Simulation summary

HISS run on BaAu2GaAl [P4/nmm], (100) surface, 4.6 Å film finished: average DOS within approximately ±0.2 eV of the Fermi level = 0.506 states/eV per atom
PBEsol run on ordered W1.5Mo1.5Al [Pmm2] finished: mean atomic volume = 15.0 Å³/atom
LDA run on SrAuAg intermetallic [P-6m2], (11-20) slab, 7.1 Å film finished: surface energy γ = 1.15 J m⁻²
r²SCAN run on Mg2La3In4 intermetallic [C2/m], (010) slab, 9.9 Å film finished: vacuum work function = 3.46 eV
PET-OMAD-S (machine-learned potential) run on HgIn4Sb4Te [Cm] finished: mean atomic volume = 34.6 Å³/atom
HSE06 run on YTi2Co3 intermetallic [P4/mmm] finished: theoretical band gap Eg = 0.00 eV
HSE06 run on Rb2VCl4Br2(101) [I4/mmm], 11.5 Å film finished: theoretical band gap Eg = 2.07 eV
PBEsol+SOC run on M-yttrium orthotantalate [C2/c], K_{Y}, 1 in 8 finished: net spin magnetic moment per cell = 2 μB, largest on-site spin moment = 0.495 μB, maximum absolute local orbital moment = 0.002 μB
r²SCAN run on tin bismuth telluride Sn4BiTe5 [I4/m], (110) slab, 7.0 Å film finished: avg. NN distance rNN = 2.970 Å, slab thickness between the outermost nuclei = 5.472 Å, smallest interatomic separation = 2.951 Å
PET-OMat-S (machine-learned potential) run on InSn intermetallic [I4_1/amd] finished: mean atomic volume = 27.8 Å³/atom
r2SCAN+SOC run on Au5Ag7 intermetallic [Pmm2], V_{Ag}^{0} (site 4 of 5), 36-atom cell, Ag-rich (remark: doubtful: it includes the strain energy of another functional's geometry) finished: formation enthalpy = 0.88 eV
r²SCAN run on Ag3PSe4 [Pmn2_1], Ga_{P}, 1 in 4 finished: cell parameter a = 7.944 Å, b-axis lattice constant = 7.378 Å, cell parameter along the c axis = 6.690 Å, ⟨d⟩ from the doped site to its 4 NNs = 2.394 Å, volume change per atom = 0.528 %
LDA run on zirconium zinc antimonide Zr6ZnSb2 [P-62m], (10-10) slab, 19.8 Å film finished: vacuum work function = 4.00 eV
PBEsol run on potassium gold selenide KAuSe [Cmcm], (010) slab, 4.1 Å film finished: ionization energy = 3.90 eV
optB88-vdW run on yttrium manganese silicide YMn4Si2 [Cmmm], (100) slab, 9.6 Å film finished: average DOS within approximately ±0.2 eV of the Fermi level = 0.929 states/eV per atom
PBEsol run on calcium titanate-type magnesium aluminium oxide, Ta_{Al}, 1 in 12 finished: ΔE_sub = 4.86 eV